Computed values

BaSrHf2O6 [P4/mmm], +2% [110] uniaxial strain / HSE06@PBE (remark: doubtful: the cells may differ in a second way, such as a distortion that only some of them made, so their differences needn't come from the stated change) / calculated minimum direct band gap 5.572 eV
KBiHf2O6 [Pmm2], at 2.5 GPa / HSE06@PBE / calculated minimum direct band gap 5.080 eV
WMo3S8 [Pmm2], +2% biaxial strain in the (010) plane, other dimensions held / HSE06@PBE / calculated minimum direct band gap 1.836 eV
layered hexagonal ScN / HSE03 / calculated minimum direct band gap 2.043 eV [lab value: ScN (rock-salt, Fm-3m): smallest direct gap 2.1 eV]
SnPt2Se6, free-standing 2D crystal / DFT-LDA / calculated minimum direct band gap 1.344 eV
CaSeS [Cc] / PBE0@PBE / calculated minimum direct band gap 2.318 eV
Ga8Se7S [Cm] / HSE06 hybrid DFT / calculated minimum direct band gap 1.730 eV
SrPbBr4 [P4/nmm], at 2 GPa / HSE06 hybrid DFT / calculated minimum direct band gap 3.591 eV
Sc2BiAlO6 [R3], in the unit cell of Sc2InAlO6 / HSE06 hybrid DFT / calculated minimum direct band gap 4.167 eV
La3NbO7 [Cmcm], -1.2% uniaxial strain along [100] / DFT-LDA / calculated minimum direct band gap 2.990 eV
ScInN2 [P4/mmm] / GW (G0W0@PBE) / calculated minimum direct band gap 1.762 eV
Bi5SbS9, free-standing 2D crystal, biaxial in-plane strain ε = +3% / HSE03 / calculated minimum direct band gap 1.275 eV
Hf2ZrS6 [P-3m1], +1.5% uniaxial strain along [1-100], other dimensions held / HSE06@PBE / calculated minimum direct band gap 2.519 eV
Pb2ZrTiO6 [P4mm] / HSE03 / calculated minimum direct band gap 3.707 eV
GeBi2Te4 [R3m] / r2SCAN meta-GGA / calculated minimum direct band gap 0.489 eV [lab value: GeBi2Te4 (trigonal, R-3m): band gap 0.19 eV]
CdZnS2 [R3m] / HSE06@PBE / calculated minimum direct band gap 2.235 eV